First-principles data

Q: What does DD-r2SCAN give for a substitutional N impurity at the O site (N<sub>O</sub>) in hexagonal lanthanum oxide (spin magnetic moments of 0 and 1 μB in charge states +7 and +6, respectively, metastable in charge state +6) (remark: it has rearranged away from the named sites; one charge is never the lowest (negative U); an unsure charge correction; the host also self-traps holes; such barriers missed their lab check, and real ones can be far lower)?
A: The Marcus hole-capture barrier, q = +6 is 1.73 eV.

Task: estimate the HISS result for In on Si's site next to S on Si's site in diamond cubic Si [Fd-3m] (net spin 0 μB at charge +1 and 1 μB at charge 0) (remark: such barriers missed their lab check, and real ones can be far lower).
Answer: electron capture barrier from Marcus theory (initial charge state +1) 0.09 eV

Q: What does HSE06 give for the Sn-vacancy pair (Sn<sub>Ga</sub>–V<sub>In</sub>) in InGaZnO<sub>4</sub> (IGZO) [#10] (cation-ordered structure, In site coordinated by 6 O, average distance 2.19 Å, total magnetic moment 2 μB for q = 0 and 1 μB for q = -1) (remark: one charge is never the lowest (negative U); the same atoms are lower as another defect; the carrier changes its orbital on the way; such barriers missed their lab check, and real ones can be far lower)?
A: The electron capture barrier from Marcus theory (initial charge state 0) is 0.19 eV and the Marcus hole-capture barrier, q = -1 is 0.00 eV.

Q: What does HSE06 give for a substitutional C impurity at the O site (C<sub>O</sub>) in ordered Hf<sub>0.5</sub>Zr<sub>0.5</sub>O<sub>2</sub> [#7] (O site, 2 Hf + 2 Zr neighbours at a mean 2.19 Å, net moment 0 μB at charge +2 and 1 μB at charge +1, metastable form at charge +1) (remark: it has rearranged away from the named sites; one charge is never the lowest (negative U); such barriers missed their lab check, and real ones can be far lower)?
A: The electron capture barrier from Marcus theory (initial charge state +2) is 0.01 eV.

Task: estimate the HISS result for the Ca-vacancy pair (Ca<sub>Hf</sub>–V<sub>O</sub>) in monoclinic hafnium oxide (O site, CN = 3 (Hf), d<sub>avg</sub> = 2.08 Å, M = 0 μB (q = 0), 1 μB (q = -1), metastable at q = -1) (remark: the host also self-traps holes; such barriers missed their lab check, and real ones can be far lower).
Answer: Marcus hole-capture barrier, q = -1 2.21 eV

Q: What does HISS give for a Ti vacancy (V<sub>Ti</sub>) in rutile titanium dioxide (spin magnetic moments of 1 and 0 μB in charge states -3 and -4, respectively) (remark: one charge is never the lowest (negative U); depends on the cell's size; from an extrapolated curve; such barriers missed their lab check, and real ones can be far lower)?
A: The electron capture barrier from Marcus theory (initial charge state -3) is 0.32 eV.